Simulation summary

crystal & space group & case & functional & remark & result \\
\hline
monoclinic Ga8Te4SeS3 & Pm, #6 & neutral hydrogen interstitial (H(i)), 32-site supercell, all Δμ = 0 relative to the elemental phases & HSE06+D3(BJ) & doubtful: it includes the strain energy of another functional's geometry & defect formation energy 1.5 eV \\
tetragonal NbRu2Pt & P4/mmm, #123 & neutral antisite platinum on the niobium sublattice (PtNb), 32-atom simulation cell & r2SCAN & - & DOS near EF (about ±0.4 eV) 0.816 states/eV per atom \\
HfZrNi4 & F-43m & - & r2SCAN & - & DOS near EF (about ±0.4 eV) 0.812 states/eV per atom \\
monoclinic BaAsF(010) surface & C2/m, #12 & 4.5 Å thin film & HSE06 & - & ionization energy 3.0 eV \\